DFT results

WC predicts that tetragonal zircon BiVO4 in I41/amd, no. 141 (+2.4% strain applied along the [110] axis) has a harmonic average of the effective mass of holes over crystal directions of 0.874 m_e.
r²SCAN gives HfZr2TiO8 in I-42m, no. 121 (-3% strain applied along the [100] axis) a harmonic average of the effective mass of holes over crystal directions of 1.668 m_e, an energy relative to the unstrained structure of 11.27 meV/atom and a uniaxial tensile stress (negative in compression) of -10.64 GPa.